DFT results

AlGaSe3 (Cc) by r2SCAN+rVV10 => mass per unit volume 4.47 g/cc, decomposition energy (negative if stable) 7 meV per atom, E_coh 3.81 eV/atom
WV5Si2 (P-4m2) by anisotropic Eliashberg theory in r2SCAN => superconducting transition temperature from anisotropic Eliashberg theory with the r2SCAN functional 19.4 K
fluorite-type PbF2 by r2SCAN, averaged at 300 K, over all directions => ⟨m_h*⟩ 4.60 m₀
Nb3C (Pmmn), (130) surface by r2SCAN => surface energy γ 2.6 J m⁻²
SnRh (P6/mmm) by r2SCAN => E_form -0.5 eV/atom
Cu2PmBS4 (P3121) by HSE06 (remark: 4f levels left out) => theoretical VBM–CBM gap 2.0 eV
VIrK2O6 (Fm-3m) by r2SCAN => shear modulus 118 GPa, modulus of elasticity in tension 294 GPa
Ni3Ti(20-21) (P63/mmc), spin-paired calculation by r2SCAN => surface energy γ 2.6 J m⁻²
Pu2C3-type Th2C3(651) by r2SCAN (remark: perhaps lowered by a distortion) => surface energy γ 1.5 J m⁻²
Hf4N (Pm-3m) by the Boltzmann equation for a metal (on r2SCAN's electron-phonon coupling, with PBEsol's spin-orbit correction) => electronic mean free path ℓ at T = 300 K from r²SCAN, with any spin–orbit coupling correction included 3.7 nm, phonon contribution to the electrical resistivity at 300 K 35.88 uOhm cm, r2SCAN square-wire resistivity ρ (w = 8 nm, T = 300 K, any SOC correction included) 46.6 uOhm cm, Drude relaxation time at 300 K (r2SCAN, with any spin-orbit correction) 8.8 fs, ρ_max/ρ_min over directions (r2SCAN, SOC-corrected where applicable) 1.00, ρ_ph(300 K) along the best-conducting direction (r2SCAN, SOC-corrected where applicable) 35.88 uOhm cm
TeS2O8 (C2) by r2SCAN+rVV10 => mass per unit volume 3.65 g/cc, decomposition energy (negative if stable) 30 meV per atom, E_coh 4.06 eV/atom
ScSeBr (Pmmn) by r2SCAN+rVV10 => shear modulus 21 GPa, modulus of elasticity in tension 50 GPa